Simulation summary

r²SCAN run on AlTiNbO6 in P42nm finished: calculated smallest direct gap = 2.36 eV
HSE run on MnCsPO4 in Pna2_1 finished: calculated smallest direct gap = 4.97 eV
HSE run on PaCsAs2 in R-3m finished: calculated smallest direct gap = 1.93 eV, calculated fundamental gap including spin–orbit effects = 1.82 eV, calculated smallest direct gap including spin–orbit coupling (SOC) = 1.89 eV
HSE run on NbTaSnO6 in P-31c finished: calculated smallest direct gap = 2.80 eV, calculated fundamental gap including spin–orbit effects = 2.38 eV, calculated smallest direct gap including spin–orbit coupling (SOC) = 2.77 eV
HSE run on Ba4N2BrCl in R-3m finished: calculated smallest direct gap = 1.90 eV, calculated fundamental gap including spin–orbit effects = 1.89 eV
HSE run on GaAg2BaF8 in P-1 finished: calculated smallest direct gap = 0.81 eV
HSE run on IrCdSr2O6 in P2_1/c finished: calculated smallest direct gap = 2.05 eV
HSE run on N2H8CrO4 in C2/m finished: calculated smallest direct gap = 4.53 eV, calculated fundamental gap including spin–orbit effects = 4.36 eV
HSE run on Sc2UC3 in Immm finished: calculated smallest direct gap = 0.22 eV, calculated fundamental gap including spin–orbit effects = 0.07 eV, calculated smallest direct gap including spin–orbit coupling (SOC) = 0.07 eV
HSE run on C16H18S2 in P-1 finished: calculated smallest direct gap = 4.17 eV, calculated fundamental gap including spin–orbit effects = 4.17 eV
r2SCAN+rVV10 run on C2H4Li2N2O6S in P21/c finished: calculated smallest direct gap = 3.82 eV
HSE run on In2CuAgTe4 in I-42m finished: calculated smallest direct gap = 0.72 eV, calculated fundamental gap including spin–orbit effects = 0.48 eV, calculated smallest direct gap including spin–orbit coupling (SOC) = 0.48 eV